Computed values

When SiFCH3* on Si-terminated C54-TiSi2(111) is calculated with rev-vdW-DF2 (remark: this method missed its lab check), the formation energy (against CH4(g), SiH4(g), HF(g) and H2(g)) is -1.41 eV.
We ran scalar-relativistic ωB97M-V on a neutral Kr atom interacting with a neutral Ir atom in vacuum (ΔE = E_pair − ΣE_atom, lowest electronic state identified) (remark: not checked against measurements) and found that its interaction energy (0.35 Å apart) is 9437.7 eV, its interaction energy (0.4 Å apart) is 6491.8 eV, its interaction energy (0.45 Å apart) is 4577.9 eV, its interaction energy (0.5 Å apart) is 3256.9 eV, its interaction energy (0.6 Å apart) is 1716.0 eV and its interaction energy (0.7 Å apart) is 980.1 eV.
We ran HSE06 on Cl on S's site in free-standing monolayer 1T-ZrS2 and found that its most stable charge with Fermi level in mid gap is 1 e, its highest stable charge is 1 e and its lowest stable charge is 0.00 e.
We ran r2SCAN+rVV10 on initially bare TiN(100), after replacing 1.4 N per nm² by O (0.71 nm² cell) and found that its work function is 2.71 eV and its change in work function from the unmodified surface is -0.10 eV.
We ran r2SCAN on Si-site Pd in 4H-silicon carbide (at the h site of Si, total magnetic moment 1 μ_B for q = +1 and 2 μ_B for q = 0) (remark: such barriers missed their lab check, and real ones can be far lower) and found that its Marcus capture barrier (hole capture at charge 0) is 0.20 eV.
When an O atom (bonded to 2 Ga and 1 Zn; 2.71 Å from the defect) at an O vacancy holding one H (charge +1; as H on metal; the missing O was bonded to 2 In and 1 Zn; nearest metals In at 2.0 Å, In at 2.1 Å, Zn at 2.2 Å, Zn at 3.1 Å and Ga at 3.2 Å) in reduced-density amorphous InGaZnO4 (ρ = 5.24 g cm⁻³) is calculated with LAK on r2SCAN geometries (remark: such values missed their lab check; a learned potential made the glass), the quadrupole coupling C_Q of ¹⁷O is 3.72 MHz.
When an O atom (in C5MoO5; bonded to C, and to 2 Mo of the surface) of the adsorbed product of the step Mo(CO)6 → Mo(CO)5* + CO* on bare Mo(110) (coverage 0.89 per nm²) is calculated with r2SCAN ΔSCF on r2SCAN+rVV10 geometries (remark: its lab check passed, but had no case like this; the product may have lower forms), the core-level O 1s binding energy (from the Fermi level, calibrated to one measured line) is 531.25 eV.
When an F atom (bonded to 2 Zr of the surface) of reacted ClF3 (split into ClF (on O and Zr) and 2 × F (on Zr)) on bare m-ZrO2(-111) surface (coverage = 0.75/nm2) is calculated with PBEsol ΔSCF on r2SCAN+rVV10 geometries (remark: not checked against measurements; other products may be lower), the core-level F 1s binding-energy shift (relative to F bonded to Cl in gaseous ClF3, the mean over its unlike such atoms) is -3.54 eV.
When Mo(CO)6 adsorbed on a full inhibitor layer of trichloro(propyl)silane (bound by Si(nPr)Cl3 + H* → SiC3H7Cl2* + HCl; 2.7 per nm²) on amorphous Al2O3 surface with an OH density of 7.2 nm⁻² (cell footprint 1.11 nm²) is calculated with transition-state theory on optB88-vdW//r2SCAN+rVV10 (remark: not checked against measurements; one patch of a glass that a learned potential made; the slab has a lower form; with estimated vibrations), the Arrhenius activation energy of molecular desorption (250 °C) is 0.85 eV, the log10 of the rate constant of molecular desorption in s⁻¹ (150 °C) is 6.3, the log10 of the rate constant of molecular desorption in s⁻¹ (250 °C) is 8.3 and the log10 of the rate constant of molecular desorption in s⁻¹ (350 °C) is 9.6.
We ran PBE0-D3(BJ)//ωB97X-D3(BJ) on the gas-phase dissociative ionization e⁻ + ZrCl(OEt) → Zr(OEt)⁺ + Cl + 2 e⁻ (remark: not checked against measurements; a ground state's spin is unsure) and found that its thermochemical threshold energy at 0 K is 11.02 eV.
We ran scalar-relativistic r2SCAN on a neutral Si atom interacting with a neutral Os atom in vacuum (energetically lowest electronic state obtained) and found that its energy of the next electron configuration found above the lowest (0.9 Å apart) is 0.15 eV, its energy of the next electron configuration found above the lowest (1 Å apart) is 0.80 eV, its energy of the next electron configuration found above the lowest (1.2 Å apart) is 0.69 eV, its energy of the next electron configuration found above the lowest (1.4 Å apart) is 0.91 eV, its energy of the next electron configuration found above the lowest (1.5 Å apart) is 0.72 eV and its energy of the next electron configuration found above the lowest (1.6 Å apart) is 0.31 eV.
We ran r2SCAN+rVV10 on the reaction O-H* + HfCl4 → O-HfCl3* + HCl at a full inhibitor layer of 3-hexyne (bound by hexyne + H* → C6H11*; 2.5 per nm²) on amorphous HfO2 with 6.7 OH per nm² (1.19 nm² cell) (remark: includes a rearrangement of the surface; one patch of a glass that a learned potential made) and found that its Bader charge of the reacting Hf atom at the transition state is 2.51 e and its Bader charge of the reacting Cl atom at the transition state is -0.33 e.